Within r2SCAN meta-GGA, tetragonal Mn₄Mg₄Si₃Ge [I4mm] (remark: not the ground state; doubtful: the cells may be in different spin or electronic states, so their differences needn't come from the stated change) is found to have an average DOS within approximately ±0.4 eV of the Fermi level of 0.516 states/eV per atom, an electron spin polarization in an energy window around E_F of -14.97 % and a maximum site-projected spin moment of 2.668 μ_B.
tetragonal Sn₃Mn₄Ca₄Ge [I4mm] (at the lattice parameters of Sr₄Mn₄Sn₃Ge) was studied in HSEsol, where its average DOS within approximately ±0.4 eV of the Fermi level equals 0.292 states/eV per atom, its electron spin polarization in an energy window around E_F equals -33.75 % and its maximum site-projected spin moment equals 4.553 μ_B.
CsKAgF5 [Pmmm] was studied in r²SCAN+D3(BJ), where its average DOS within approximately ±0.4 eV of the Fermi level equals 0.428 states/eV per atom.
Within HSEsol+SOC, K4Cu3Ag [Pmm2] is found to have an average DOS within approximately ±0.4 eV of the Fermi level of 0.316 states/eV per atom.
LiNi2AsP [Cmcm] was studied in DFT-LDA, where its average DOS within approximately ±0.4 eV of the Fermi level equals 0.526 states/eV per atom.
Within vdW-DF-cx, tetragonal SnPdCu₂ [P4/mmm] is found to have an average DOS within approximately ±0.4 eV of the Fermi level of 0.384 states/eV per atom.
Within HSE03, orthorhombic Sn₃NiRe₂ [Cmmm] is found to have an average DOS within approximately ±0.4 eV of the Fermi level of 0.377 states/eV per atom.
tetragonal PbSn₄ [I4/m] was studied in MS-PBEl (remark: doubtful), where its average DOS within approximately ±0.4 eV of the Fermi level equals 0.453 states/eV per atom.
orthorhombic Pd₂NiTi [F222] was studied in r2SCAN meta-GGA, where its average DOS within approximately ±0.4 eV of the Fermi level equals 0.702 states/eV per atom, its maximum zone-centre phonon frequency ω_max of the modelled cell equals 227.6 cm^-1 and its energy relative to the composition-weighted average of TiPd₃ and TiNi₃ in their I4/mmm forms equals 40.09 meV/atom.
Within HISS, orthorhombic NiZnSrSi₂N [F222] is found to have an average DOS within approximately ±0.4 eV of the Fermi level of 0.248 states/eV per atom, a maximum zone-centre phonon frequency ω_max of the modelled cell of 1011 cm^-1 and an energy relative to the composition-weighted average of SrNi₂Si₂N and SrZn₂Si₂N in their I4/mmm forms of 35.34 meV/atom.
orthorhombic BiSc₄As₂Te [Cmmm] was studied in r2SCAN meta-GGA, where its average DOS within approximately ±0.4 eV of the Fermi level equals 0.320 states/eV per atom, its maximum zone-centre phonon frequency ω_max of the modelled cell equals 273.3 cm^-1 and its energy relative to the composition-weighted average of Sc₄Bi₃Te and Sc₄As₃Te in their Cmmm forms equals 88.70 meV/atom.
orthorhombic RuMo [Pmmn] was studied in HSE06 hybrid DFT, where its average DOS within approximately ±0.4 eV of the Fermi level equals 0.725 states/eV per atom.
orthorhombic Pd₄Sr₄SbAs₃ [Imm2] was studied in HSE06 hybrid DFT (remark: doubtful), where its average DOS within approximately ±0.4 eV of the Fermi level equals 0.390 states/eV per atom.
Within HSE06 hybrid DFT, tetragonal RhRuZr₄ [P4/mmm] is found to have an average DOS within approximately ±0.4 eV of the Fermi level of 0.614 states/eV per atom.
monoclinic HgPtHf [P2₁/m] was studied in DFT-LDA, where its average DOS within approximately ±0.4 eV of the Fermi level equals 0.455 states/eV per atom.
Within r2SCAN meta-GGA, ScZrCoZn [P4mm] is found to have an average DOS within approximately ±0.4 eV of the Fermi level of 0.628 states/eV per atom and an electron spin polarization in an energy window around E_F of 10.83 %.
tetragonal CoFeS₂ [P4̄m2] was studied in GAM, where its average DOS within approximately ±0.4 eV of the Fermi level equals 0.611 states/eV per atom.
Within r²SCAN+rVV10, infinite-layer NiLaO₂ is found to have an average DOS within approximately ±0.4 eV of the Fermi level of 0.133 states/eV per atom, an electron spin polarization in an energy window around E_F of 45.72 % and a maximum site-projected spin moment of 0.922 μ_B.
Within MVS, trigonal Pd₉VTa₂ [P3̄m1] is found to have an average DOS within approximately ±0.4 eV of the Fermi level of 0.839 states/eV per atom, an electron spin polarization in an energy window around E_F of 51.09 % and a maximum site-projected spin moment of 2.371 μ_B.
orthorhombic PbGe₅SiC [Pmm2] was studied in HSE06 hybrid DFT, where its average DOS within approximately ±0.4 eV of the Fermi level equals 0.074 states/eV per atom and its energy relative to the composition-weighted average of PbGe₅Si₂ and PbGe₅C₂ in their Pmm2 forms equals 51.54 meV/atom.
B3P2Bi [P3m1] was studied in DFT (PBEsol), where its average DOS within approximately ±0.4 eV of the Fermi level equals 0.098 states/eV per atom, its Hill-averaged shear modulus G_H equals 92.77 GPa, its E_Hill equals 224.2 GPa, its elastic modulus C11 equals 255.9 GPa, its elastic modulus C12 equals 70.29 GPa and its elastic modulus C13 equals 48.35 GPa.
tetragonal NbCrBa₂S₄O₂ [I4/mmm] was studied in DFT (PBEsol) (remark: not the ground state), where its average DOS within approximately ±0.4 eV of the Fermi level equals 0.216 states/eV per atom, its electron spin polarization in an energy window around E_F equals 65.22 %, its maximum zone-centre phonon frequency ω_max of the modelled cell equals 658.9 cm^-1 and its maximum site-projected spin moment equals 2.270 μ_B.
TaW2N3 [P31m] was studied in DFT (PBEsol), where its average DOS within approximately ±0.4 eV of the Fermi level equals 0.592 states/eV per atom.
Within HSE06 hybrid DFT, B3Al3P2Sb4 [P3m1] is found to have an average DOS within approximately ±0.4 eV of the Fermi level of 0.267 states/eV per atom.
Within r²SCAN-L, monoclinic ordered Sr₀.₅Ca₀.₅Hg₂ [Cm] is found to have an average DOS within approximately ±0.4 eV of the Fermi level of 0.555 states/eV per atom.
Within rVV10, orthorhombic ReWSSe₃ [Pmn2₁] is found to have an average DOS within approximately ±0.4 eV of the Fermi level of 0.391 states/eV per atom.
rhombohedral Al₇GaN₄Sb₄ [R3m] was studied in DFT (PBEsol), where its average DOS within approximately ±0.4 eV of the Fermi level equals 0.304 states/eV per atom.
tetragonal Mg₂AgRbSb₂ [P4mm] was studied in WC, where its average DOS within approximately ±0.4 eV of the Fermi level equals 0.214 states/eV per atom.
Within DFT (PBEsol), TiTa2Nb3N6 [P3m1] is found to have an average DOS within approximately ±0.4 eV of the Fermi level of 0.301 states/eV per atom, a Hill-averaged shear modulus G_H of 219.3 GPa, an E_Hill of 539.7 GPa, an elastic modulus C11 of 605.3 GPa, an elastic modulus C12 of 213.1 GPa and an elastic modulus C13 of 139.9 GPa.
Within mBEEF, Mn6Zn2CN [Fm-3m] is found to have an average DOS within approximately ±0.4 eV of the Fermi level of 0.367 states/eV per atom, an electron spin polarization in an energy window around E_F of -29.32 %, a maximum site-projected spin moment of 3.565 μ_B and an energy relative to the composition-weighted average of Mn₃ZnC and Mn₃ZnN in their Pm3̄m forms of -3.626 meV/atom.
orthorhombic AlAuV [Cmcm] was studied in DFT (PBEsol), where its average DOS within approximately ±0.4 eV of the Fermi level equals 1.007 states/eV per atom, its electron spin polarization in an energy window around E_F equals 22.21 %, its maximum zone-centre phonon frequency ω_max of the modelled cell equals 329.8 cm^-1 and its maximum site-projected spin moment equals 1.189 μ_B.
orthorhombic Zn₃Pt₂Sc [Cmmm] was studied in HSE06 hybrid DFT, where its average DOS within approximately ±0.4 eV of the Fermi level equals 0.426 states/eV per atom.